Calculations on magnesium monoxide (No. 186) with PBE0@PBE yield a theoretical minimum vertical band gap of 5.782 eV. As measured, MgO (magnesia, Fm-3m) has a band gap of 7.8 eV.